First-principles data

compound & symmetry & case & method & remark & initial-state Hf 4f core-level binding energy shift relative to the pristine crystal for an atom 3.1 Å from the defect center [eV] & initial-state Hf 4f core-level binding energy shift relative to the pristine crystal for an atom 4.2 Å from the defect center [eV] & initial-state Hf 4f core-level binding energy shift relative to the pristine crystal for an atom 5.2 Å from the defect center [eV] \\
\hline
monoclinic HfO2 & P21/c & Al on Hf's site next to W on Hf's site, charge +1 & DFT (r2SCAN) & such values missed their lab check, which had only other elements & 0.49 & 0.03 & 0.40 \\